orthorhombic Sc5Ge3 in Fmmm, #69, neutral scandium vacancy (11-fold site), 32-atom cell
functional: DFT (r2SCAN)
D(E) averaged from about 0.4 eV below to about 0.4 eV above E_F: 0.844 states/eV per atom

trigonal Ag9In5 in P3m1, #156, cadmium at the indium position (site 4 of 5), 6.67% Cd
functional: hybrid DFT (HSE06)
D(E) averaged from about 0.4 eV below to about 0.4 eV above E_F: 0.281 states/eV per atom

trigonal Ta2MoSi2C5 in P3m1, #156, gallium at the silicon position (site 1 of 2), 1 in 8
functional: DFT-PBEsol
D(E) averaged from about 0.4 eV below to about 0.4 eV above E_F: 0.413 states/eV per atom

tetragonal ZrTaNb2 in P4/mmm, #123, neutral zirconium-on-tantalum antisite, 32-atom cell
functional: rev-vdW-DF2
D(E) averaged from about 0.4 eV below to about 0.4 eV above E_F: 1.463 states/eV per atom

V4AlC2P in P-6m2, Si substituting for C, 1 in 8
functional: SCAN+rVV10
D(E) averaged from about 0.4 eV below to about 0.4 eV above E_F: 0.501 states/eV per atom

rhombohedral CaNi2RuO6 in R3, #146, indium at the ruthenium position, 1 in 4
functional: DFT (r2SCAN)
remark: doubtful: the cells may differ in a second way, such as a distortion that only some of them made, so their differences needn't come from the stated change
D(E) averaged from about 0.4 eV below to about 0.4 eV above E_F: 0.171 states/eV per atom
spin polarization around the Fermi energy: 12.61 %

monoclinic In3AlN2As2 in Pm, #6, neutral arsenic-on-aluminum antisite (4-fold site), 32-atom cell
functional: r2SCAN+SOC
D(E) averaged from about 0.4 eV below to about 0.4 eV above E_F: 0.078 states/eV per atom

cubic Sr3Nb4O12 in Im-3, #204
functional: vdW-DF2
D(E) averaged from about 0.4 eV below to about 0.4 eV above E_F: 0.206 states/eV per atom

Ga6N3P2As in Pm
functional: r2SCAN+D3(BJ)
D(E) averaged from about 0.4 eV below to about 0.4 eV above E_F: 0.026 states/eV per atom

tetragonal YCuIn5 in P4/mmm, #123
functional: r2SCAN+SOC
D(E) averaged from about 0.4 eV below to about 0.4 eV above E_F: 0.393 states/eV per atom

orthorhombic La2Pd4AgSb3 in C222, #21
functional: r2SCAN+SOC
D(E) averaged from about 0.4 eV below to about 0.4 eV above E_F: 0.394 states/eV per atom

cubic TiCoPdGa in F-43m, #216, indium at the gallium position, 1 in 8
functional: DFT-PBEsol
remark: doubtful
D(E) averaged from about 0.4 eV below to about 0.4 eV above E_F: 0.733 states/eV per atom
spin polarization around the Fermi energy: -2.90 %
largest local spin magnetic moment μ_spin: 0.990 Bohr magnetons